DFT results

Compound  Case  Method  Remark  E_ads (negative for stable adsorption) [eV]
Mo(NMe2)4 adsorbed on amorphous Al2O3 with 7.2 OH per nm²  coverage 0.90 × 10¹⁴ cm⁻², molecular state  rev-vdW-DF2//r2SCAN+rVV10  not checked against measurements; one small patch, and a learned potential made the glass; the surface is metastable, as it has a lower form; at best metastable, as a reacted form is lower in r2SCAN+rVV10  -1.16
Hf(NMe2)4 adsorbed on W(110), with half a layer of O in threefold hollows (2×1)  coverage 0.88 × 10¹⁴ cm⁻², molecular state  rev-vdW-DF2  not checked against measurements; partly dissociated, with a bond stretched by over 18%; at best metastable, as a reacted form is lower in r2SCAN+rVV10  -2.48